Calculated properties

Q: What does r2SCAN meta-GGA give for an O vacancy near the interface of SiO₂ on Si₀.₇₅Ge₀.₂₅(110) at the in-plane lattice constant of Si (0.1 Å into the Si0.75Ge0.25 from interface 1, total charge +1, reaction: Si-H-Si → Si-Si + H on a nearby anion) (remark: one path at one site in one model; the products have a lower arrangement; not checked against measurements)?
A: The reverse reaction barrier is 1.48 eV and the energy of the final state relative to the initial state is 0.39 eV.

Q: What does DD-PBE0 on HSE06 geometries give for the magnesium–silicon complex (Mg(Si)–Si(N)) in β-Si₃N₄ (space group P6₃/m) (charge 0, spin 1/2, on the N site with 3 Si at a mean 1.73 Å, about Cs symmetry, nucleus: Si with 3 N at 1.75 to 1.76 Å, with the most spin)?
A: The spin density integrated over the atom's Voronoi cell is 0.274 electrons.

Task: estimate the r2SCAN ΔSCF on r2SCAN+rVV10 geometries result for an N atom (in C8H21N2Si; bonded to H, C and Si, and to Cu of the surface) of reacted SiH2(NHtBu)2 (split into C8H21N2Si (on Cu and O) and OH (with O from the slab, with no bond to the surface)) on pristine Cu₂O (111) facet (coverage 0.81 per nm²) (remark: its lab check passed, but had no case like this; another termination may be more stable; the surface is metastable, as it has a lower form; includes a rearrangement of the slab; other products may be lower).
Answer: N 1s core ionization energy (relative to the vacuum level of the surface with no adsorbate, calibrated using one experimental peak) 404.54 eV

Task: estimate the PBEsol on HSE06 geometries result for hafnium-site vanadium in monoclinic HfO₂ (space group P2₁/c) (charge -2, spin 3/2, about C1 symmetry, nucleus: O with 2 Hf at 1.96 to 2.06 Å and 1 V at 2.04 Å, 2.04 Å from the atom with the most spin).
Answer: a_iso(¹⁷O) 3.76 MHz, ¹⁷O anisotropic HFCC A_aniso (A∥ = A_iso + 2A_aniso) -0.90 MHz, CQ(¹⁷O) 0.42 MHz and spin density integrated over the atom's Voronoi cell 0.043 electrons

Q: What does r2SCAN meta-GGA give for a freestanding 1.2-nm-thick (10-10)-oriented thin film of TaSi₂ (space group P6₂22) (17 atomic layers, both faces Si-terminated and cut 0.66 Å above the next Si layer, 300 K, current along [1-210], by projection on atomic spheres)?
A: The G_layer/G_total (ballistic, layer 13 from the top, Si) is 1.8 %, the G_layer/G_total (ballistic, layer 14 from the top, Si) is 1.4 %, the G_layer/G_total (ballistic, layer 15 from the top, Ta) is 19.8 %, the G_layer/G_total (ballistic, layer 16 from the top, Si) is 1.6 % and the G_layer/G_total (ballistic, layer 17 from the top, Si) is 7.5 %.

Task: estimate the ωB97X-D3(BJ) result for the reactant complex of the gas-phase protolysis VOCl3 + HN(CH3)2 → VO(N(CH3)2)Cl2 + HCl (singlet).
Answer: r_H–Cl (bond formed during the reaction) 2.48 Å and Mayer bond order (MBO) of the H–Cl bond created during the reaction 0.03

Q: What does HISS give for the magnesium–vacancy complex (Mg(In)–V(In)) in bixbyite In₂O₃ (on the In site with 6 O neighbours at a mean 2.18 Å and the In site with 6 O neighbours at a mean 2.19 Å, net spin 3 μB at charge +1 and 2 μB at charge 0) (remark: the same atoms are lower as another defect; such values missed their lab check)?
A: The 0 K emission peak width (FWHM) for capture of a CBM electron by the +1 charge state is 0.50 eV.

Q: What does PW6B95-D3(BJ)//ωB97X-D3(BJ) give for the gas-phase reaction HfH₂(CH₃O)₂ + H₂ → HfH₃(CH₃O) + CH₃OH (remark: the same calculation in ωB97M-V missed its lab check on activation energies; the saddle lies below the separated products)?
A: The ΔH‡(298 K) relative to separated reactants on the singlet surface is 140.7 kJ/mol.

Task: estimate the RPBE on rescaled r2SCAN geometries result for one carbon atom introduced into the amorphous Ru₃₇Ta₃₇N₂₆ structure (in one cell, at the most stable site, with nearby atoms Ru 2.08, Ta 2.08, Ru 2.10, Ru 2.11, Ta 2.24, Ta 2.28 Å away, without zero-point energy) (remark: not checked against measurements; a cell of the glass isn't fully settled; a learned potential made the glass).
Answer: solution energy at the most stable site per atom, relative to diamond -0.49 eV

Q: What does TASK give for an O vacancy near the interface of HfSiO4 on Si(001) (2.9 Å into the amorphous HfSiO4 from interface 2, the lower (001) face of Si against HfSiO4, at a site bonded to 3 Hf) (remark: one site in one model; a metastable level in HSE06; includes a wider rearrangement of the stack; the carrier is trapped on other atoms nearby; not converged with the cell's size; a lower structure may be missing; the same calculation in HSE06 missed its lab check)?
A: The thermodynamic charge-state transition energy (+2/+1) from the top of the silicon valence band is 0.87 eV.

Q: What does r2SCAN ΔSCF on r2SCAN+rVV10 geometries give for a surface Al atom (bonded to 9 Al, and to C of the adsorbate; 0.1 Å above the adsorbate-free surface's top heavy atom; one of 2 alike) beside the adsorbed product of the step W(CO)5* → W(CO)4* + CO* (earlier: W(CO)6 dissociates at its bond to CO) on clean Al(111) (coverage 0.91 per nm²) (remark: its lab check passed, but had no case like this; the product may have lower forms)?
A: The Al 2p3/2 BE (vs. EF, one-point calibration to experiment) is 72.87 eV, the binding energy offset of the aluminum 2p3/2 photoemission peak from the substrate's own peak is 0.21 eV, the initial-state contribution to the substrate-referenced aluminum 2p3/2 binding-energy shift is 0.12 eV and the Al 2p3/2 XPS shift due to final-state effects, measured from the substrate's own peak is 0.09 eV.

Task: estimate the r2SCAN meta-GGA result for an In atom (bonded to 5 O at 2.00 to 2.34 Å) in amorphous ternary oxide containing indium and gallium in a mole ratio of 1 to 1 (defect-free, quenched sample 6) (remark: such values missed their lab check, which had only other elements; a learned potential made the glass).
Answer: QCC C_Q for In-115 -303 MHz and quadrupolar asymmetry 0.67

Task: estimate the r2SCAN meta-GGA result for an O atom (bonded to 4 In; 2.94 Å from the defect) at interstitial H (charge +1; as a hydroxyl; nearest metals Zn at 2.5 Å, In at 2.6 Å, In at 2.7 Å, In at 2.9 Å and In at 3.1 Å) in amorphous ternary oxide containing indium and zinc in a mole ratio of 5 to 1 (remark: not checked against measurements; a learned potential made the glass; without the cell's charged background, about 0.2 eV higher per unit of positive charge; with the core hole its sign may differ).
Answer: initial-state O 1s core-level shift (CLS) from the mean O binding energy in the defect-free film 0.06 eV and O 1s binding energy shift in the initial-state approximation, relative to the same atom without the defect 0.08 eV

Task: estimate the DD-RSH-CAM result for aluminum-site rhenium in CuAu-ordered Ga₀.₅Al₀.₅As (space group P-4m2) (an ordered alloy) (remark: a charge may not be stable).
Answer: q_max (stable charge states) 2 e

Q: What does RPBE on rescaled r2SCAN geometries give for a free-standing 1.78 nm thick (110) film of ZrN (space group Fm-3m) (11 atomic layers, 300 K, current along [1-10]) (remark: not checked against measurements)?
A: The ballistic conductance divided by width (Gb/W) is 19.5 G₀/nm, the specific ballistic conductance Gb/A is 0.844 ×10¹⁵ S/m², the ratio of ballistic conductance per cross-sectional area to that of the bulk is 0.758, the conductivity relative to bulk at the same constant relaxation time is 0.489 and the ratio of majority-spin to total ballistic conductance is 51 %.

Q: What does HSE06-D3(BJ)//r2SCAN+rVV10 give for the etch step *AsH2 + *AsH → *As + AsH3(g) (AsH3 forming from AsH2 and a neighbouring AsH; once the site has reacted with 3 HCl) on clean (110) facet of GaAs (1.35 nm² cell) (remark: not checked against measurements; a better way to the gas may need less; the product's form varies between like surfaces)?
A: The E_des of the gaseous product is 1.07 eV.